First-principles data

| Formula | Symmetry | Case | Method | Remark | Isotropic elastic dipole in charge state 0 (positive for lattice expansion) [eV] |
|---|---|---|---|---|---|
| diamond-cubic germanium | No. 227 | point defect Ag(Ge), most stable geometry for each charge state | DD-r2SCAN | the spin is unsure | 2.8 |